Crystal  Space group  System  Functional  Result
intermetallic Ti2NbWCo8  Pmm2  -  SevenNet-l3i5 (machine-learned potential)  formation energy from the elements -0.3 eV/atom
ordered Ba0.5Ca0.5WO4  I-4  at a pressure of 15 GPa  GGA-PBE  computed Eg^dir 4.018 eV